First-principles data

- Ti-doped m-ZrO2 (P21/c), 6.25 cat% Ti, clamped to the polar phase's (111) plane at -1% biaxial strain, in its own lowest orientation, one quasi-random Zr30Ti2O64 cell: HSE06 on r²SCAN+rVV10 geometries (remark: not checked against measurements; the monoclinic phase is strongly distorted) theoretical band gap (counting any defect levels) 5.07 eV
- wurtzite GaN:Hf with 6.25% cation-site substitution and 2.08% of cation sites vacant for charge compensation, stress-free, one quasi-random Ga44Hf3N48 cell, uniform polarization reversal through the layered hexagonal structure: r²SCAN+rVV10 (remark: this method missed its lab check; real films switch at far lower fields) intrinsic coercive field from the path's steepest slope (forward) 32.1 MV/cm, intrinsic coercive field from the path's steepest slope (backward) 32.1 MV/cm